Simulation summary

* clean Cu(111), reaction [C4H9S]* + Ru(tmm)(CO)3 → [C4H9S]Ru(tmm)(CO)2* + CO (Ru(tmm)(CO)3 = tricarbonyl(trimethylenemethane)ruthenium) at a full inhibitor layer of diethyl sulfide (bound by Et2S → C4H9S* + ½ H2; 2.7 per nm²), 1.48 nm² surface unit cell: optB88-vdW//r2SCAN+rVV10 (remark: not checked against measurements; the separated products may be too high) E(separated products) − E(separated reactants) 0.65 eV
* clean Ru(0001), reaction MoO2Cl2 → MoO2Cl2* (between the inhibitors) at a full inhibitor layer of (dimethylamino)trimethylsilane (bound by SiMe3(NMe2) → SiC5H14N* + ½ H2; 1.9 per nm²), 1.57 nm² surface unit cell: r2SCAN+rVV10 (remark: not checked against measurements; the inhibitors move aside, over an unknown barrier) ΔE_rxn (separated reactants → adsorbed products) -2.71 eV
* CH3CO* → CH3* + CO* on Mo(110): RPBE//rev-vdW-DF2 (remark: not checked against measurements) ΔE of reaction with adsorbates at infinite separation -0.04 eV
* CCHCHO(ads) → CHCHC(ads) + O(ads) on the Ir(111) surface: r2SCAN+rVV10//rev-vdW-DF2 (remark: not checked against measurements) ΔE of reaction with adsorbates at infinite separation 0.21 eV
* Co(CO)3* → Co(CO)2* + CO* on Co(0001): r2SCAN+rVV10//rev-vdW-DF2 (remark: this method puts whole depositions too far uphill; a ligand is bound by another atom than usual) ΔE of reaction with adsorbates at infinite separation 0.16 eV
* amorphous SiO2 with 4.1 OH per 100 Å² of surface, reaction O-H* + Hf(NMe2)4 → O-Hf(NMe2)3* + HNMe2 (Hf(NMe2)4 = tetrakis(dimethylamido)hafnium) at a full inhibitor layer of 1,2,4-triazole (bound by triazole + OH* → C2H2N3* + H2O; 3.4 per nm²), less one molecule per cell,, 1.45 nm² surface unit cell: HSE06-D3(BJ)//r2SCAN+rVV10 (remark: not checked against measurements; one patch of a glass that a learned potential made; the slab has a lower form) ΔE_rxn (separated reactants → adsorbed products) -1.49 eV, E(separated products) − E(separated reactants) -1.25 eV
* loss of one F atom from adsorbed Al(C2H5)F to the surface, forming Al(C2H5)* and F*, on Al-terminated Al3Ti(110): rev-vdW-DF2 (remark: this method puts whole depositions too far uphill) ΔE of reaction with adsorbates at infinite separation 0.45 eV
* decomposition of chemisorbed or physisorbed CH3CCC(CH3)O to surface-bound CH3CCCCH3 and O on Al/Ni-terminated NiAl(110): RPBE//rev-vdW-DF2 (remark: not checked against measurements) ΔE of reaction with adsorbates at infinite separation -0.05 eV
* decomposition of chemisorbed or physisorbed CH2CCH to surface-bound CHCCH and H on Co/Si-terminated CoSi2(110): r2SCAN+rVV10//rev-vdW-DF2 (remark: not checked against measurements) ΔE of reaction with adsorbates at infinite separation 0.52 eV
* amorphous Al2O3 surface with 7.2 OH groups per nm² after Ru(tmm)(CO)3 reacts with O-H* to form O-Ru(CO)3(tmm·H)*, reaction Ru(CO)3(tmm·H)* + H2 → Ru(CO)2(tmm·H)(H2)* + CO, 1.11 nm² surface unit cell: rev-vdW-DF2//r2SCAN+rVV10 (remark: not checked against measurements; one patch of a glass that a learned potential made; the precursor's own reaction is doubtful; the slab has a lower form) ΔE_rxn (separated reactants → adsorbed products) 0.98 eV, E(separated products) − E(separated reactants) 1.15 eV, energy required to desorb the gaseous product 0.17 eV
* reaction TiCpCl2* + AlH3Cl* → TiHCpCl2* + AlH2Cl* on Al-terminated γ-TiAl(110): rev-vdW-DF2 (remark: this method puts whole depositions too far uphill; a bond is so stretched that an adsorbate may be little more than its pieces) ΔE of reaction with adsorbates at infinite separation -0.04 eV
* bare W(110), reaction Mo(PhEt)2 → C16H19Mo* + H* (by C-H scission; Mo(PhEt)2 = bis(ethylbenzene)molybdenum) at a full inhibitor layer of butylphosphonic acid (bound by BuPO3H2 → PC4H10O3* + ½ H2; 5.4 per nm²), less one molecule per cell,, 1.48 nm² cell: r2SCAN+rVV10 (remark: not checked against measurements; the reference layer relaxed to a lower form) ΔE_rxn (separated reactants → adsorbed products) 1.22 eV